Calculated properties

compound  system  method  remark  result
gas-phase reaction In(NCO)3 → In(NCO)2 + NCO  -  a collision-limit estimate on PBE0-D3(BJ)  not checked against measurements  log10 of the upper limit to the high-pressure-limit rate constant (s⁻¹) at 200 °C -18.3; log10 of the upper limit to the high-pressure-limit rate constant (s⁻¹) at 300 °C -11.8; log10 of the upper limit to the high-pressure-limit rate constant (s⁻¹) at 400 °C -7.3
OH-terminated α-cristobalite SiO<sub>2</sub>(101) bearing 4.9 single Si–OH groups per square nanometer  adsorbed product of the step O-H* + Ru(EtCp)(dmpd) → O-Ru(dmpd)* + EtCpH (dmpd = 2,4-dimethylpentadienyl), 0.61 nm⁻² coverage  r²SCAN on r²SCAN+rVV10 geometries  the product may have lower forms  ΔE<sub>vac</sub> relative to the adsorbate-free surface -0.51 eV
bare Rh(111)  surface Rh atom (bonded to 9 Rh, and to O of the adsorbate; 0.1 Å above the adsorbate-free surface's top heavy atom) beside intact adsorbed EtOH, coverage 1.01 per nm²  RPBE ΔSCF on r²SCAN+rVV10 geometries  -  Rh 3d5/2 core-level binding energy (CLBE, Fermi-level reference, aligned to one measured peak) 306.99 eV; Rh 3d5/2 core-level shift with respect to the substrate line -0.23 eV
β-Si<sub>3</sub>N<sub>4</sub>(0001) with Si-H and NH surface densities of 6.0 and 6.0 nm⁻²  (dimethylamino)trimethylsilane adsorbed, 1.50 nm² slab cell, gas phase at 10 Pa  transition-state theory on HSE06-D3(BJ)//r²SCAN+rVV10  not checked against measurements  log10 of the equilibrium fractional coverage by the intact molecule at 250 °C, ignoring reactions -7.7
gaseous MoCp(OMe)2⁺  singlet, cation of: (cyclopentadienyl)dimethoxomolybdenum  ωB97X-D3(BJ)  -  minimum center–ligand bond length r(Mo–C) 2.257 Å; center-to-ligand d<sub>max</sub>(Mo–C) 2.340 Å; Mo–O distance (center to ligand) 1.791 Å; minimum Cp–Mo–O angle 117 deg; maximum Cp_cent–Mo–O angle 122 deg; angle O-Mo-O 121 deg
bare W(110)  reaction Si2Cl6 → Si2Cl5* + Cl* at a full inhibitor layer of butanethiol (bound by BuSH → C4H9* + S* + ½ H2; 2.7 per nm²), 1.48 nm² cell  rev-vdW-DF2//r²SCAN+rVV10  not checked against measurements; an unconfirmed saddle  transition-state energy relative to the separated reactants 0.33 eV; ΔE‡ (from the adsorbed state) 0.94 eV; transition-state destabilization by the inhibitor (positive if raised), inhibited minus uninhibited surface at their respective best sites 0.86 eV
bare Pt(111)  one impact of a neutral 4 eV Xe atom, incident at 45° from the normal, on a line that passes 0.97 Å from Pt at the top and 1.34 Å from Pt at the top, slab at 0 K, depths below the host's highest atom, negative above it  r²SCAN molecular dynamics  one trajectory, not a mean  slab kinetic energy at 166.8 fs 0.52 eV; slab kinetic energy at 172.8 fs 0.58 eV; slab kinetic energy at 244.8 fs 0.46 eV; slab kinetic energy at 280.8 fs 0.39 eV; slab kinetic energy at 316.8 fs 0.54 eV; slab kinetic energy at 388.8 fs 0.83 eV
gas-phase reaction Al(OEt)3 + H2O → Al(OH)(OEt)2 + EtOH  -  ωB97M(2)//PBE0-D3(BJ)  not checked against measurements  enthalpy of reaction at 298 K -1.0 kJ mol⁻¹